Calculated properties

r²SCAN run on Sc2Co2Zn in C2/c finished: Sc 3d PDOS per atom integrated over occupied states = 2.0, band center ε_3d − EF of occupied Sc states = -1.84 eV, Co 3d PDOS per atom integrated over occupied states = 8.0, band center ε_3d − EF of occupied Co states = -1.71 eV, Zn 3d PDOS per atom integrated over occupied states = 9.9, band center ε_3d − EF of occupied Zn states = -7.19 eV
r²SCAN run on tetragonal La2ScPd2 in P4/mbm, tetragonal finished: imaginary part of the dielectric constant due to interband transitions at 3 eV = 10, imaginary part of the dielectric constant due to interband transitions at 5 eV = 5.6
r2SCAN+U run on monoclinic SrFe(PO4)F2 in P21/c, monoclinic finished: Néel temperature TN = 17 K, mean-field transition temperature TMF = 102 K, ΘCW = -122 K, bandwidth of spin-wave excitations = 12 meV, highest magnon speed = 4.5 km s⁻¹
r²SCAN run on hexagonal YNb3Se6 in P63/mcm, hexagonal finished: VB1–VB2 splitting = 0.08 eV